First-principles data

| Compound | System | Theory | Remark | Result |
|---|---|---|---|---|
| hydroxylated MgO(111), with 13.1 bridging OH per nm² | reaction O-H* + O-Mg(EtCp)* → (O)2Mg* + EtCpH (later ligand exchange; following O-H* + Mg(EtCp)2 → O-Mg(EtCp)* + EtCpH; the grafted Mg is bonded to one O and two OH of the surface), computational cell spanning 0.91 nm^2 | r2SCAN+rVV10 | not checked against measurements | energy of reaction including desorption of the gaseous product 2.81 eV |
| amorphous Ni55W45 with one added Ge atom | initial guess: largest voids, structure relaxed, mean across sites | DFT (r2SCAN) | not checked against measurements; a learned potential made the glass; other atoms move most in some hops; some hops end in hardly any well | saddle-point solution energy of the lowest-barrier hop vs. bulk Ge 1.57 eV |